Computed values

With r2SCAN, we obtain for K3InF6 (P21/c) a density of 3.26 g cm⁻³, an E_hull (compound itself excluded from the hull) of -39 meV/atom and an energy of cohesion of 4.02 eV per atom.